Task: estimate the MACE-MPA-0 (machine-learned potential) result for ordered Ta0.5Nb0.5Si (space group R-3m, #166) (remark: without LO-TO splitting).
Answer: highest optical phonon frequency at Γ 353 cm^-1

Q: What does DFT-PBEsol give for BaCu2PAs (space group P4mm, #99)?
A: The E_f is -0.4 eV atom⁻¹.

Task: estimate the PBE0@PBE result for ZnGeO2 (space group P4mm, #99).
Answer: calculated VBM–CBM gap 3.1 eV

Q: What does DFT-PBEsol give for Pd9In2Sn (space group P-3m1)?
A: The E_f is -0.5 eV atom⁻¹.

Task: estimate the AM05 result for Nb3Au (space group Pm-3n).
Answer: density of states within about 0.2 eV of the Fermi energy 1.392 states/eV per atom

Q: What does PBE+D3(BJ) give for O1-NiO2 (space group P-3m1)?
A: The lattice constant a is 2.818 Å, the lattice constant c is 4.390 Å, the mass density is 4.988 g/cm³, the average nearest-neighbor distance ⟨dNN⟩ is 1.881 Å, the smallest first-neighbour distance of nickel is 1.881 Å and the maximum first-shell bond length around nickel is 1.881 Å.

Task: estimate the PET-OMat-S+D3(BJ) (machine-learned potential) result for ordered W0.75Mo0.25S2 (space group Pmm2, #25) (biaxial ε∥ = -0.5%, (010) plane).
Answer: energy difference ΔE with respect to the unstrained lattice 0.714 meV/atom and ⟨σ∥⟩ (tension positive) -1.346 GPa

Q: What does WC give for LiO2 (space group Fd-3m) (remark: doubtful)?
A: The density of states within about 0.4 eV of the Fermi energy is 2.131 states/eV per atom.

Q: What does PBE+U give for Fe2RhO4 (space group Fd-3m, #227)?
A: The E_f is -1.2 eV atom⁻¹.

Q: What does DFT-PBE give for ScZn2Se3F (space group P-6m2, #187) (remark: doubtful: it includes the strain energy of another functional's geometry)?
A: The E_f is -1.3 eV atom⁻¹.

Q: What does GW (G0W0@PBE) give for ordered Ga0.5Al0.5N (space group Cm, #8)?
A: The calculated lowest direct bandgap is 3.976 eV.

Task: estimate the DFT-PBEsol result for K2TeO3 (potassium tellurite) (space group P-3, #147) (biaxial ε∥ = -4.5%, (0001) plane).
Answer: wavenumber of the lowest-lying optical phonon at the Brillouin zone centre (negative if imaginary) 75.79 cm^-1, average ε∞ 3.020, direction-averaged n(0) 1.738 and ne − no -0.061